NiScZn in Cmcm
functional: r2SCAN meta-GGA
vF,rms: 0.47 ×10⁶ m/s
Allen–Dynes logarithmically averaged phonon energy: 18 meV
coupling-weighted RMS phonon energy: 21 meV
product λ⟨ω²⟩ of electron-phonon coupling strength and mean-square phonon energy: 150 meV²
phonon energy ħω where cumulative λ(ω) reaches λ/2: 19 meV
highest phonon energy ħω_max: 33 meV

AlLuRh in Pnma
functional: r2SCAN meta-GGA
vF,rms: 0.45 ×10⁶ m/s
Allen–Dynes logarithmically averaged phonon energy: 12 meV
coupling-weighted RMS phonon energy: 17 meV
product λ⟨ω²⟩ of electron-phonon coupling strength and mean-square phonon energy: 130 meV²
phonon energy ħω where cumulative λ(ω) reaches λ/2: 12 meV
highest phonon energy ħω_max: 38 meV

YAu2Si2 in I4/mmm
functional: r2SCAN meta-GGA
vF,rms: 0.84 ×10⁶ m/s
Allen–Dynes logarithmically averaged phonon energy: 13 meV
coupling-weighted RMS phonon energy: 20 meV
product λ⟨ω²⟩ of electron-phonon coupling strength and mean-square phonon energy: 150 meV²
phonon energy ħω where cumulative λ(ω) reaches λ/2: 12 meV
highest phonon energy ħω_max: 60 meV

CSi9Ti15 in P63mc
functional: DFT (PBEsol)
vF,rms: 0.20 ×10⁶ m/s
Allen–Dynes logarithmically averaged phonon energy: 23 meV
coupling-weighted RMS phonon energy: 28 meV
product λ⟨ω²⟩ of electron-phonon coupling strength and mean-square phonon energy: 290 meV²
phonon energy ħω where cumulative λ(ω) reaches λ/2: 23 meV
highest phonon energy ħω_max: 70 meV